{"compound": "Ta3S2", "space_group": "I4/mmm", "method": "r²SCAN+D4", "shear elastic modulus [GPa]": 57, "Young's modulus of elasticity [GPa]": 138}
{"compound": "enargite-type Cu3PS4", "method": "r²SCAN+rVV10", "E_f [eV/atom]": -0.38}
{"compound": "K2TlGaTe4", "space_group": "I-42m", "method": "r²SCAN+rVV10", "V/N [A^3/atom]": 33.0}
{"compound": "GdBiV5O14(PO4)", "space_group": "P1", "method": "r2SCAN", "shear elastic modulus [GPa]": 18, "Young's modulus of elasticity [GPa]": 44}
{"compound": "NiGe(OH)6", "space_group": "P21", "method": "r²SCAN+U", "theoretical energy band gap [eV]": 3.98}
{"compound": "KBaMn3As3", "space_group": "P4/nmm", "method": "HSE06", "theoretical Eg^dir [eV]": 1.25}
{"compound": "Ba2SnB6O6S6", "space_group": "R-3", "method": "DD-RSH-CAM", "theoretical DD-RSH-CAM band gap [eV]": 4.28}
{"compound": "BaMg5Ge3", "space_group": "Pnma", "method": "r²SCANh", "E_f [eV/atom]": -0.47}